Calculations on a sheet of VSe5 (Cmcm) (2 layers) with HSE12s yield a spin polarisation in the vicinity of the Fermi level of 50.29 % and a largest on-site spin moment of 1.564 μB.
Calculations on the (1 1 0) facet of defect wurtzite HC2N3 (7.7 Å film) with LDA yield a calculated bandgap energy of 3.11 eV.